Computed values

According to MACE-MPA-0 (machine-learned potential), C2 Ta1 Ti1 [Pmmn] (+0.8% uniaxial strain along [100]) has a strain-induced change in total energy of 1.051 meV atom⁻¹ and a tension-positive uniaxial stress of 3.954 GPa.

According to PBE+D3, bütschliite K2CaC2O6 (-1.5% biaxial strain in the (0001) plane) has an effective mass of electrons of 0.77 m_e.